At the DFT (r2SCAN) level, Au3TaS2Te2 in Cmm2 (-1.6% biaxial strain in the (010) plane) shows an electron effective mass of 0.26 electron masses.

According to SCAN, Ta2LiRbO6 in #25 (ε_[100] = -1%, uniaxial) has a calculated smallest direct gap of 2.790 eV.